First-principles data

crystal  space group  case  method  remark  result
cubic lanthanum oxide (LaO)  Fm3̄m  (110)-oriented surface, thickness t = 5.4 Å  PBE+D3  doubtful: it includes the strain energy of another functional's geometry  surface energy 1.64 J/m2
Sc5Al3N8  P-6m2  -  r2SCAN  -  theoretical width of the largest electronic gap close to EF 1.685 eV; theoretical HOMO-LUMO gap 1.685 eV